Calculated properties

With r2SCAN, we obtain for Au5GeSb4 (I4/mmm) a Sb 5s orbital occupancy per atom of 1.8, a Sb 5s-band center vs. EF (occupied states) of -9.35 eV, a Sb 5p orbital occupancy per atom of 3.4 and a Sb 5p-band center vs. EF (occupied states) of -3.55 eV.
Calculations on BaGa2Bi2 (I4/mmm, no. 139) with r2SCAN+rVV10 yield a Ba 5p orbital occupancy per atom of 6.0, a Ba 5p-band center vs. EF (occupied states) of -14.35 eV, a Ga 4s orbital occupancy per atom of 1.3, a Ga 4s-band center vs. EF (occupied states) of -6.33 eV, a Ga 4p orbital occupancy per atom of 2.1 and a Bi 6s orbital occupancy per atom of 1.7.
With r2SCAN, we obtain for MgHfPt4Si2 (Amm2, no. 38) a Hf 5d orbital occupancy per atom of 3.0, a Hf 5d-band center vs. EF (occupied states) of -3.48 eV, a Pt 5d orbital occupancy per atom of 9.0, a Pt 5d-band center vs. EF (occupied states) of -4.27 eV, a Si 3p orbital occupancy per atom of 3.0 and a Si 3p-band center vs. EF (occupied states) of -5.08 eV.
Calculations on La(NO3)3 (P2_1/c, no. 14) with r2SCAN+rVV10 yield a La 5d orbital occupancy per atom of 1.1, an occupied La 5d band centre relative to the VBM of -4.04 eV, a La 4f orbital occupancy per atom of 0.2, an occupied La 4f band centre relative to the VBM of -2.10 eV, a N 2p orbital occupancy per atom of 1.8 and an occupied N 2p band centre relative to the VBM of -7.51 eV.
Calculations on TiMnAs (P-62m, no. 189) with r2SCAN yield a Ti 3d orbital occupancy per atom of 3.1, a Ti 3d-band center vs. EF (occupied states) of -1.95 eV, a Mn 3d orbital occupancy per atom of 5.8, a Mn 3d-band center vs. EF (occupied states) of -2.48 eV, an As 4s orbital occupancy per atom of 1.5 and an As 4s-band center vs. EF (occupied states) of -12.48 eV.
Calculations on Pt3Sn2Ge2 (C2/m, no. 12) with r2SCAN yield a Ge 4s orbital occupancy per atom of 1.6, a Ge 4s-band center vs. EF (occupied states) of -8.90 eV, a Ge 4p orbital occupancy per atom of 2.6 and a Ge 4p-band center vs. EF (occupied states) of -4.09 eV.
With r2SCAN, we obtain for Ni8IrPt2 (P-1, no. 2) a Ni 3d orbital occupancy per atom of 8.8, a Ni 3d-band center vs. EF (occupied states) of -2.24 eV, an Ir 5d orbital occupancy per atom of 8.1, an Ir 5d-band center vs. EF (occupied states) of -3.46 eV, a Pt 5d orbital occupancy per atom of 9.0 and a Pt 5d-band center vs. EF (occupied states) of -4.13 eV.
With r2SCAN+U, we obtain for CoCr2TiO6 (R3, no. 146) an O 2p orbital occupancy per atom of 5.0 and an occupied O 2p band centre relative to the VBM of -3.65 eV.
Calculations on Mg3FePt4 (P4/mmm, no. 123) with r2SCAN yield a Fe 3d orbital occupancy per atom of 6.4, a Fe 3d-band center vs. EF (occupied states) of -4.02 eV, a Pt 5d orbital occupancy per atom of 9.3 and a Pt 5d-band center vs. EF (occupied states) of -3.48 eV.
Calculations on ScZrPt2Sn2 (R3m, no. 160) with r2SCAN yield a Sc 3d orbital occupancy per atom of 1.7, a Sc 3d-band center vs. EF (occupied states) of -1.91 eV, a Zr 4d orbital occupancy per atom of 2.9, a Zr 4d-band center vs. EF (occupied states) of -2.13 eV, a Pt 5d orbital occupancy per atom of 8.9 and a Pt 5d-band center vs. EF (occupied states) of -3.55 eV.
Calculations on Fe11Ga13O32 (P-1) with r2SCAN+U yield an O 2p orbital occupancy per atom of 5.1 and an occupied O 2p band centre relative to the VBM of -4.64 eV.
Calculations on HfNb8B12 (Immm, no. 71) with r2SCAN yield a Hf 5d orbital occupancy per atom of 3.0, a Hf 5d-band center vs. EF (occupied states) of -4.35 eV, a Nb 4d orbital occupancy per atom of 4.1, a Nb 4d-band center vs. EF (occupied states) of -3.52 eV, a B 2p orbital occupancy per atom of 2.5 and a B 2p-band center vs. EF (occupied states) of -5.08 eV.
With r2SCAN, we obtain for La2Ir4InAs3 (P-4m2, no. 115) an In 5s orbital occupancy per atom of 1.1, an In 5s-band center vs. EF (occupied states) of -6.25 eV, an In 5p orbital occupancy per atom of 1.9, an As 4s orbital occupancy per atom of 1.5, an As 4s-band center vs. EF (occupied states) of -12.22 eV and an As 4p orbital occupancy per atom of 3.4.
Calculations on Ag4ZnIn2 (C2/m, no. 12) with r2SCAN yield an Ag 4d orbital occupancy per atom of 9.8, an Ag 4d-band center vs. EF (occupied states) of -5.22 eV, a Zn 3d orbital occupancy per atom of 10, a Zn 3d-band center vs. EF (occupied states) of -7.73 eV, an In 5s orbital occupancy per atom of 1.4 and an In 5s-band center vs. EF (occupied states) of -5.56 eV.
With r2SCAN, we obtain for Sr2HoNbO6 (P2_1/c, no. 14) a Ho 5d orbital occupancy per atom of 1.3, an occupied Ho 5d band centre relative to the VBM of -2.17 eV, a Nb 4d orbital occupancy per atom of 2.5, an occupied Nb 4d band centre relative to the VBM of -3.11 eV, an O 2p orbital occupancy per atom of 5.0 and an occupied O 2p band centre relative to the VBM of -1.51 eV.
With r2SCAN+rVV10, we obtain for Ba6BiSb2As (P2_1/c, no. 14) a Ba 5p orbital occupancy per atom of 6.0, an occupied Ba 5p band centre relative to the VBM of -13.32 eV, a Bi 6s orbital occupancy per atom of 1.8, an occupied Bi 6s band centre relative to the VBM of -9.13 eV, a Bi 6p orbital occupancy per atom of 5.0 and an occupied Bi 6p band centre relative to the VBM of -0.57 eV.
With r2SCAN, we obtain for Ti5Fe4Al (P4/mmm, no. 123) a Ti 3d orbital occupancy per atom of 2.9, a Ti 3d-band center vs. EF (occupied states) of -1.96 eV, a Fe 3d orbital occupancy per atom of 6.9, a Fe 3d-band center vs. EF (occupied states) of -2.03 eV, an Al 3p orbital occupancy per atom of 2.6 and an Al 3p-band center vs. EF (occupied states) of -2.99 eV.
With r2SCAN, we obtain for LaIn (Pmma, no. 51) an In 5p orbital occupancy per atom of 2.0 and an In 5p-band center vs. EF (occupied states) of -1.58 eV.
With r2SCAN+rVV10, we obtain for C18H18Br2O10 (P-1) a C 2p orbital occupancy per atom of 2.5, an occupied C 2p band centre relative to the VBM of -5.45 eV, a H 1s orbital occupancy per atom of 0.6, an occupied H 1s band centre relative to the VBM of -6.24 eV, an O 2p orbital occupancy per atom of 4.6 and an occupied O 2p band centre relative to the VBM of -4.82 eV.
Calculations on Ni2PdPt6 (C2/m, no. 12) with r2SCAN yield a Ni 3d orbital occupancy per atom of 8.6, a Ni 3d-band center vs. EF (occupied states) of -2.65 eV, a Pd 4d orbital occupancy per atom of 9.3, a Pd 4d-band center vs. EF (occupied states) of -3.00 eV, a Pt 5d orbital occupancy per atom of 9.0 and a Pt 5d-band center vs. EF (occupied states) of -3.51 eV.
With r2SCAN+rVV10, we obtain for moschelite (HgI) a Hg 5d orbital occupancy per atom of 10, an occupied Hg 5d band centre relative to the VBM of -5.81 eV, an I 5p orbital occupancy per atom of 5.5 and an occupied I 5p band centre relative to the VBM of -1.62 eV.
With r2SCAN, we obtain for Ca5B3N6 (Im-3m, no. 229) a B 2p orbital occupancy per atom of 1.5, a B 2p-band center vs. EF (occupied states) of -6.85 eV, a N 2p orbital occupancy per atom of 4.5 and a N 2p-band center vs. EF (occupied states) of -6.07 eV.
With r2SCAN, we obtain for CeCoSi (P4/nmm) a Si 3p orbital occupancy per atom of 2.9 and a Si 3p-band center vs. EF (occupied states) of -2.97 eV.
Calculations on Cs2Pb3S4 (C2/c, no. 15) with r2SCAN+rVV10 yield a Cs 5p orbital occupancy per atom of 6.0, an occupied Cs 5p band centre relative to the VBM of -8.49 eV, a Pb 6s orbital occupancy per atom of 1.9, an occupied Pb 6s band centre relative to the VBM of -7.07 eV, a Pb 6p orbital occupancy per atom of 1.7 and a S 3p orbital occupancy per atom of 4.8.